Computed values

crystal; case; method; remark; mean electron affinity χ of the two faces, referenced to the bulk conduction band minimum [eV]
slab model of the monoclinic ZrO2 (100) surface (P21/c, free-standing, 6 cation layers); 2 O replaced by 2 F apiece on each surface per 28 Å² cell; one-shot HSE06 on r²SCAN+rVV10 orbitals and geometries; "not checked against measurements; the k-mesh can miss a band edge"; 3.17
slab model of the monoclinic Hf0.5Zr0.5O2 (-101) surface (P21/c, free-standing, 12 cation layers); Hf and Zr alternating from plane to plane, clean and uncapped; r²SCAN+rVV10; "not checked against measurements; the k-mesh can miss a band edge"; 2.62
a free-standing (110) film of 8 cation layers cut from monoclinic (P21/c) HfO2; with 1 × (O added as a peroxide) on each face per 38 Å² cell; HSE06 on r²SCAN+rVV10 geometries; "not checked against measurements; the k-mesh can miss a band edge"; 1.65
unsupported ultrathin film of rutile-phase TiO2 (P42/mnm) consisting of 6 cation planes parallel to (100); 2×2 slab, coverage of 1 H2O per 54 Å² on each face; one-shot HSE06 on r²SCAN+rVV10 orbitals and geometries; "not checked against measurements; sensitive to the arrangement of H; one-shot gaps come out too wide in this compound; the k-mesh can miss a band edge"; 4.26